First-principles data

formula & symmetry & functional & remark & E$_f$ [eV atom⁻¹] \\
\hline
Ru$_8$W & I4/mmm, tetragonal & HSE06 & - & 0.12 \\
La$_4$Sc$_4$Sb$_3$As & Amm2, orthorhombic & r2SCAN & - & -0.86 \\
TaSrO$_3$ & I4/mcm, tetragonal & SevenNet-l3i5 (machine-learned potential) & - & -2.87 \\
Ga$_8$W & I4/mmm, tetragonal & MACE-MPA-0 (machine-learned potential) & - & 0.14 \\
Sn$_2$BiNaO$_6$ & Cmm2, orthorhombic & PBEsol & - & -1.55 \\
In$_2$AsPS$_6$ & Pmmm, orthorhombic & HSE06 & - & -0.18 \\
PdBa$_2$S & Imma, orthorhombic & LDA & doubtful: it includes the strain energy of another functional's geometry & -1.31 \\
Zn4P2ClI & R-3m & PBEsol & - & -0.25 \\